With r2SCAN meta-GGA, we obtain for PaO(PO$_{4}$) (C2/c, No. 15) a m$_{e}$* of 39.00 m₀.

Calculations on Tb$_{2}$Si$_{2}$O$_{7}$ (terbium disilicate) (P$\bar{1}$, No. 2) with r2SCAN meta-GGA yield a m$_{e}$* of 0.59 m₀.

With r2SCAN+rVV10, we obtain for cubic K2TeBr6 (Fm-3m) a m$_{e}$* of 0.38 m₀.

Calculations on C$_{12}$H$_{12}$Br$_{2}$CdN$_{2}$ (C2/c, No. 15) with r2SCAN+rVV10 yield a m$_{e}$* of 4.90 m₀.

Calculations on C$_{9}$H$_{18}$N$_{2}$O$_{2}$ (P$\bar{1}$, No. 2) with r2SCAN+rVV10 yield a m$_{e}$* of 2.90 m₀.

Calculations on K$_{3}$Tl$_{3}$MnBr$_{8}$ (R$\bar{3}$m, No. 166) with r2SCAN+U+rVV10 yield a m$_{e}$* of 1.00 m₀.

Calculations on Cs$_{3}$Rh$_{2}$H$_{9}$ (P6$_{3}$/mmc, No. 194) with r2SCAN meta-GGA yield a m$_{e}$* of 1.80 m₀.

Calculations on InGeWO$_{6}$ (P4$_{2}$nm, No. 102) with r2SCAN+U yield a m$_{e}$* of 2.10 m₀.

Calculations on BaGdCuTe$_{3}$ (Cmcm, No. 63) with r2SCAN+rVV10 yield a m$_{e}$* of 0.54 m₀.

With r2SCAN+U, we obtain for TbMnO4 (I41/amd) a m$_{e}$* of 5.20 m₀.

Calculations on CuAsS$_{2}$ (Pna2$_{1}$, No. 33) with r2SCAN meta-GGA yield a m$_{e}$* of 0.72 m₀.

With r2SCAN meta-GGA, we obtain for Ra$_{2}$PtH$_{6}$ (Cmce, No. 64) a m$_{e}$* of 0.47 m₀.

With r2SCAN meta-GGA, we obtain for CuCrS$_{2}$ (copper chromium disulfide) (P3m1, No. 156) a m$_{e}$* of 2.20 m₀.

With r2SCAN+rVV10, we obtain for HfGe$_{2}$F$_{8}$ (C2/m, No. 12) a m$_{e}$* of 1.10 m₀.

With r2SCAN+rVV10, we obtain for TlMgSbS$_{3}$ (P2$_{1}$/m, No. 11) a m$_{e}$* of 0.50 m₀.

With r2SCAN meta-GGA, we obtain for CdSc$_{2}$S$_{4}$ (Fd$\bar{3}$m, No. 227) a m$_{e}$* of 0.33 m₀.